First-principles data

Formula	Space group	Case	Theory	Mean radial displacement of the defect's first coordination shell (positive outward) [Å]	Maximum displacement of a host atom from its unrelaxed position [Å]
monoclinic As1 In5 P4	Cm	neutral P vacancy (V(P)) (site 2 of 4), 30-atom cell	DFT (r2SCAN)	-0.177	0.730
monoclinic C1 Hf2 N4 Zr3	Cm	neutral Zr vacancy (V(Zr)) (site 1 of 3), 30-atom cell	DFT (r2SCAN)	0.107	0.123
trigonal Ag5 O6 Pb2	P-31m	neutral Ag antisite on the Pb site (Ag(Pb)), 26-atom cell	DFT (PBE)	0.028	0.366
As1 In1	-	neutral In vacancy (V(In)), 32-atom cell	DFT (PBE)	-0.296	0.296
Ge3SiO8	C2/m	neutral Ge vacancy (site 1 of 2), 48-atom cell	DFT (r2SCAN)	0.075	0.260
HfZrTiN3	P3m1	neutral Ti-on-Hf antisite, 24-atom cell	DFT (PBE)	-0.017	0.063
orthorhombic Ge1 O8 Sn3	Cmmm	neutral Sn vacancy (V(Sn)) (site 1 of 2), 24-atom cell	DFT (PBE)	0.078	0.117
CaMgHf2P4	P4/mmm	neutral Mg-on-Hf antisite, 64-atom cell	DFT (r2SCAN)	0.081	0.127
SiGe	P3m1	neutral Si vacancy (site 3 of 4), 32-atom cell	DFT (PBEsol)	-0.262	0.455
orthorhombic Ir2 Si2 Ta1 Zr1	Pmn2_1	neutral Zr antisite on the Si site (Zr(Si)) (next to 4 Ir, 2 Ta and 3 Zr), 24-atom cell	DFT (PBEsol)	0.108	0.209
tetragonal N1 Ru1 Ta1	P4/nmm	neutral N vacancy (V(N)), 24-atom cell	DFT (PBE)	-0.060	0.198
tetragonal Al10 Cu1 Pt4	I4/mmm	neutral Al vacancy (V(Al)) (site 1 of 3), 30-atom cell	DFT (PBE)	0.022	0.040
trigonal C6 Si5 Sn1	P31m	neutral C vacancy (V(C)) (site 2 of 3), 36-atom cell	DFT (PBE)	-0.044	0.152
trigonal S4 Sn1 Ti1	P-3m1	neutral Sn vacancy (V(Sn)), 24-atom cell	PBE+D3(BJ)	-0.280	1.751
rhombohedral C1 Hf2 N1	R-3m	neutral N antisite on the C site (N(C)), 52-atom cell	DFT (PBEsol)	0.015	0.016
orthorhombic N2 Nb1 V1	Pmm2	neutral vanadium antisite on the Nb site, 32-atom cell	DFT (PBE)	-0.042	0.048
tetragonal Cu1 Ge1 In1 S4	I-4	neutral S antisite on the Ge site (S(Ge)), 35-atom cell	DFT (PBE)	0.111	0.375
trigonal Cd1 Mg3 O6 Zn2	P3m1	neutral Mg antisite on the Zn site (Mg(Zn)) (site 1 of 2), 36-atom cell	DFT (PBE)	-0.020	0.037
GaAl4As5	Imm2	neutral Al vacancy (site 1 of 2), 30-atom cell	DFT (PBE)	-0.180	0.255
demicheleite-(Cl) (BiSCl)	-	neutral S vacancy (V(S)), 24-atom cell	PBE+D3(BJ)	-0.211	0.494
orthorhombic SiS2	-	neutral S antisite on the Si site (S(Si)), 36-atom cell	r2SCAN+D3(BJ)	-0.007	0.722
monoclinic Hg1 P4	P2_1/c	neutral P antisite on the Hg site (P(Hg)), 40-atom cell	DFT (r2SCAN)	-0.088	0.692
t-HfO2	-	neutral Hf vacancy (V(Hf)), under +2.25% of biaxial strain in the (001) plane, 24-atom cell	DFT (LDA)	0.128	0.218
hexagonal Cu2 I1 N2 Sc1	P-6m2	neutral N vacancy (V(N)), 24-atom cell	DFT (r2SCAN)	0.366	0.527
rock-salt MgS	-	neutral S vacancy (V(S)), 32-atom cell	DFT (PBEsol)	-0.072	0.072
trigonal Pt1 Se1 Te1	P3m1	neutral Te vacancy (V(Te)), 27-atom cell	PBE+D3(BJ)	0.015	0.094
trigonal Hf1 N3 Ti2	P-3m1	neutral N vacancy (V(N)) (next to 3 Hf and 3 Ti), 24-atom cell	DFT (PBE)	0.038	0.067
Al1 As1	-	neutral As antisite on the Al site (As(Al)), 32-atom cell	DFT (PBEsol)	0.130	0.130
monoclinic As7 Ga2 In6 P1	Pm	neutral As antisite on the In site (As(In)) (site 4 of 6), 32-atom cell	DFT (r2SCAN)	-0.015	0.147
monoclinic Ge1 N4 Si2	P2_1/m	neutral N vacancy (V(N)) (site 1 of 4), 28-atom cell	DFT (PBEsol)	-0.096	0.148
rhombohedral Al2 Bi1 O6 Sc1	R3	neutral Al vacancy (V(Al)) (site 2 of 2), 40-atom cell	DFT (r2SCAN)	0.167	0.298
tetragonal Mn1 O4 Sr2	I4/mmm	neutral Sr vacancy (V(Sr)), 28-atom cell	DFT (r2SCAN)	0.083	0.212